Formula, Symmetry, Theory, "Electrons per atom (filled shells, C 2p)", "Band centre from the valence band top (filled shells, C 2p) [eV]", "Electrons per atom (filled shells, H 1s)", "Band centre from the valence band top (filled shells, H 1s) [eV]", "Electrons per atom (filled shells, O 2p)", "Band centre from the valence band top (filled shells, O 2p) [eV]"
C9H18F3O3STe2, P-1, r2SCAN+rVV10, 2.9, -4.78, 0.7, -4.82, 4.8, -3.78